CdTe, In incorporated on the Cd sublattice | r²SCAN+rVV10 with HSE06 band edges + a hydrogenic model with r²SCAN's band mass (remark: spin-orbit coupling matters here, and is left out; this method missed its lab check) | transition level above valence band (+1/0) 1.56 eV | transition level below conduction band (+1/0) 0.01 eV [experiment: CdTe (F-43m): defect level below the conduction band 14.08 meV (for In, donor, Cd site, photoluminescence), defect level below the conduction band 14.5 meV (for In, donor)]
rhombohedral LaAlO3 in R-3c, interstitial Cl | DD-RSH-CAM (remark: a lower state may be missing; not converged with the cell's size; r2SCAN misplaces the host's 4f levels; the host's gap may be too wide; the guest may have taken a host atom's site; this method missed its lab check) | transition level above valence band (+1/-1) 3.99 eV | transition level below conduction band (+1/-1) 2.42 eV
alpha-quartz SiO2 in P3221, Al on Si's site next to Zr on Si's site, net spin 2 μB at charge +1 and 1 μB at charge 0, in a metastable form at charge 0 | HISS (remark: it has rearranged away from the named sites; the same atoms are lower as another defect; this method missed its lab check) | transition level above valence band (+1/0) 0.96 eV | transition level below conduction band (+1/0) 8.01 eV
P on Se's site beside P on Se's site in the same plane in free-standing monolayer 2H-WSe2 | dielectric-dependent range-separated hybrid r²SCAN (remark: depends on the cell's size; a charge is only barely stable; such values missed their lab check) | transition level above valence band (+1/0) 0.04 eV | transition level below conduction band (+1/0) 2.54 eV | transition level relative to the vacuum level (+1/0) -5.73 eV
C in Fd3̄m, #227, N interstitial, net spin 0 μB at charge +1 and 1 μB at charge 0 | r²SCAN (remark: this method missed its lab check) | transition level above valence band (+1/0) 0.24 eV | transition level below conduction band (+1/0) 4.12 eV
MgO in Fm-3m, Ni on Mg's site, net spin 0 μB at charge +2 and 1 μB at charge +1 | HISS (remark: this method missed its lab check) | transition level above valence band (+2/+1) 0.82 eV | transition level below conduction band (+2/+1) 6.99 eV
wurtzite BeO in P63mc, interstitial Au | r²SCAN with HSE06 band edges (remark: a lower state may be missing; spin-orbit coupling matters here, and is left out; less sure for a partly filled d or f shell; a charge may not be stable; the carriers may be the host's own; an unsure finite-size correction; the host's gap may be too narrow) | transition level above valence band (+4/+3) 0.20 eV | transition level below conduction band (+4/+3) 9.37 eV
In₃AlAs₄ in P4̄3m, #215, K incorporated on the In sublattice, an ordered alloy | DD-RSH-CAM (remark: spin-orbit coupling matters here, and is left out; a charge may not be stable) | transition level above valence band (0/-1) 0.61 eV | transition level below conduction band (0/-1) 0.55 eV | transition level above valence band (-1/-2) 0.79 eV | transition level below conduction band (-1/-2) 0.37 eV
AlN, Pt incorporated on the Al sublattice, net spin 2 μB at charge -1 and 1 μB at charge -2 | HISS (remark: this method missed its lab check) | transition level above valence band (-1/-2) 4.15 eV | transition level below conduction band (-1/-2) 2.47 eV
single interstitial Ni atom in a-GeO₂, mean over cells' lowest sites | PBEsol on r²SCAN geometries (remark: not checked against measurements; a learned potential made the glass; charge or spin leaves the guest in some cells) | transition level above valence band (0/-1) 3.27 eV
MgZnSe₂ in P4̄m2, #115, Si interstitial, an ordered alloy | r²SCAN+rVV10 with HSE06 band edges (remark: a lower state may be missing; the guest may have taken a host atom's site; an unsure finite-size correction; the host's gap may be too narrow) | transition level above valence band (+4/+2) 0.76 eV | transition level below conduction band (+4/+2) 2.18 eV
Si₂CN₄ in Aea2, #41, Ir incorporated on the C sublattice | DD-RSH-CAM (remark: spin-orbit coupling matters here, and is left out; less sure for a partly filled d or f shell) | transition level above valence band (+1/0) 2.64 eV | transition level below conduction band (+1/0) 4.81 eV | transition level above valence band (0/-1) 3.56 eV | transition level below conduction band (0/-1) 3.89 eV | transition level above valence band (-1/-2) 4.96 eV | transition level below conduction band (-1/-2) 2.50 eV
ZnO, Ru incorporated on the Zn sublattice, net spin 5 μB at charge +1 and 4 μB at charge 0 | DD-r²SCAN | transition level above valence band (+1/0) 2.68 eV | transition level below conduction band (+1/0) 0.67 eV
inverse spinel Zn₂SnO₄ in P4₁22, #91, B incorporated on the Sn sublattice | DD-RSH-CAM (remark: the host's gap may be too wide; this method missed its lab check) | transition level above valence band (+2/0) 2.00 eV | transition level below conduction band (+2/0) 2.78 eV | transition level above valence band (0/-1) 2.60 eV | transition level below conduction band (0/-1) 2.18 eV
zinc-blende SiC, Be incorporated on the Si sublattice, net spin 1 μB at charge -1 and 0 μB at charge -2 | r²SCAN (remark: this method missed its lab check) | transition level above valence band (-1/-2) 0.90 eV | transition level below conduction band (-1/-2) 0.82 eV [experiment: SiC (phase not stated): defect level above the valence band 0.42 eV (for Be, Hall mobility, acceptor, one of two levels of double acceptor, simplified analysis, Hall measurements)]
B-Nb₂O₅, W interstitial | DD-RSH-CAM (remark: a lower state may be missing; spin-orbit coupling matters here, and is left out; less sure for a partly filled d or f shell; a charge may not be stable; this method missed its lab check) | transition level above valence band (+2/+1) 4.09 eV | transition level below conduction band (+2/+1) 0.72 eV | transition level above valence band (+1/0) 4.11 eV | transition level below conduction band (+1/0) 0.71 eV
Bi₃SbTe₆ in R3̄m, #166, N incorporated on the Te sublattice, an ordered alloy, on the 6c site with 3 Bi neighbours at a mean 3.07 Å | HSE06 + a hydrogenic model with r²SCAN's band mass (remark: a lower state may be missing; spin-orbit coupling matters here, and is left out; this method missed its lab check) | transition level above valence band (0/-1) 0.00 eV | transition level below conduction band (0/-1) 0.72 eV
monoclinic HfO₂ in P2₁/c, #14, defect pair of Nb incorporated on the Hf sublattice and a H interstitial, net spin 0 μB at charge +2 and 1 μB at charge +1, in a metastable form at charge +1 | DD-r²SCAN (remark: the pair isn't bound at some charges) | transition level above valence band (+2/+1) 3.93 eV | transition level below conduction band (+2/+1) 2.65 eV
B1 PbSe, Ta incorporated on the Pb sublattice | r²SCAN+rVV10 with HSE06 band edges + a hydrogenic model with r²SCAN's band mass (remark: spin-orbit coupling matters here, and is left out; less sure for a partly filled d or f shell; this method missed its lab check) | transition level above valence band (+3/+2) 0.71 eV | transition level below conduction band (+3/+2) 0.01 eV | transition level above valence band (+2/+1) 0.72 eV | transition level below conduction band (+2/+1) 0.00 eV | transition level above valence band (+1/0) 0.72 eV | transition level below conduction band (+1/0) 0.00 eV
2H-MoTe₂ in P6₃/mmc, #194, Rh incorporated on the Mo sublattice | HSE (remark: less sure for a partly filled d or f shell) | transition level above valence band (+1/0) 0.28 eV | transition level below conduction band (+1/0) 0.93 eV | transition level above valence band (0/-1) 0.71 eV | transition level below conduction band (0/-1) 0.50 eV
InAl3As4 in P-43m, interstitial Ti, an ordered alloy | DD-RSH-CAM (remark: a lower state may be missing; a less sure level; may be too deep; less sure for a partly filled d or f shell; this method missed its lab check) | transition level above valence band (+1/0) 2.19 eV | transition level below conduction band (+1/0) 0.07 eV
cubic Y₂O₃ in Ia3̄, #206, defect pair of Ca incorporated on the Y sublattice and Zr incorporated on the Y sublattice, in its lowest form at each charge | HSEsol (remark: not checked against measurements) | transition level above valence band (+1/0) 0.33 eV | pressure coefficient of the transition level's height above the valence band (+1/0) -7 meV/GPa | pressure coefficient of the transition level's depth below the conduction band (+1/0) 34 meV/GPa
Dy2O3 in Ia-3, Ba on Dy's site, on the 8a site with 6 O neighbours at a mean 2.28 Å | r²SCAN with HSE06 band edges + a polaron self-interaction correction (remark: a charge may not be stable; the host's gap may be too narrow; the carriers probably lie mostly on the host's atoms; this method missed its lab check; 4f levels left out) | transition level above valence band (0/-1) 1.11 eV | transition level below conduction band (0/-1) 4.34 eV
zinc-blende ZnS, Pd interstitial | G0W0 from r²SCAN + r²SCAN relaxation energies (remark: a lower state may be missing; less sure for a partly filled d or f shell; a charge may not be stable; the host's gap may be too narrow; not converged with the cell's size; not checked against measurements) | transition level above valence band (+2/+1) 0.35 eV
amorphous indium zinc oxide (In:Zn = 2:1 in atomic ratio) with interstitial oxygen, at a site where it rests at charge 0 as a peroxide ion, with O bonded to In at 2.21 Å, In at 2.27 Å, In at 2.27 Å, and O bonded to In at 2.09 Å, In at 2.36 Å, In at 2.64 Å | HISS (remark: a learned potential made the glass; not checked against measurements, and a related check on crystals missed; a single hole may be bound too weakly; one site in one model; includes a lasting rearrangement of the glass) | transition level above valence band (-1/-2) 1.09 eV
single interstitial Rh atom in a-ZrO₂, mean over cells' lowest sites | DD-PBE0 on r²SCAN geometries (remark: not checked against measurements; a learned potential made the glass) | transition level above valence band (+3/+2) 2.69 eV | transition level above valence band (+2/+1) 3.02 eV | transition level above valence band (+1/0) 3.84 eV | transition level above valence band (0/-1) 3.96 eV
zinc-blende GaAs in F-43m, N on As's site next to interstitial H, net spin 0 μB at charge +1 and 1 μB at charge 0 | DD-r²SCAN | transition level above valence band (+1/0) 0.93 eV | transition level below conduction band (+1/0) 0.42 eV
GaAlSb₂ in P4̄m2, #115, C incorporated on the Sb sublattice, an ordered alloy | r²SCAN+rVV10 with HSE06 band edges + a hydrogenic model with r²SCAN's band mass (remark: spin-orbit coupling matters here, and is left out; this method missed its lab check) | transition level above valence band (0/-1) 0.02 eV | transition level below conduction band (0/-1) 1.07 eV
β-Ga2O3 in C2/m, Ca on Ga's site next to interstitial Ga, in its lowest form at each charge | HSE (remark: not checked against measurements) | transition level above valence band (+2/0) 3.97 eV | pressure coefficient of the transition level's height above the valence band (+2/0) 41 meV/GPa | pressure coefficient of the transition level's depth below the conduction band (+2/0) 5 meV/GPa
single interstitial Ni atom in a-Al₂SiO₅, mean over cells' lowest sites | r²SCAN (remark: not checked against measurements; a learned potential made the glass) | transition level above valence band (+2/+1) 1.98 eV | transition level above valence band (+1/0) 3.16 eV | transition level above valence band (0/-1) 3.49 eV
ZnSe, Se antisite on the Zn site, net spin 1 μB at charge +1 and 0 μB at charge 0 | r²SCAN (remark: this method missed its lab check) | transition level above valence band (+1/0) 0.30 eV | transition level below conduction band (+1/0) 1.57 eV
alpha-Al₂O₃ in R3̄c, #167, defect pair of Cl incorporated on the O sublattice and an Al-site vacancy, in its lowest form at each charge | DD-r²SCAN (remark: not checked against measurements) | transition level above valence band (-1/-2) 3.19 eV | pressure coefficient of the transition level's height above the valence band (-1/-2) 8 meV/GPa | pressure coefficient of the transition level's depth below the conduction band (-1/-2) 42 meV/GPa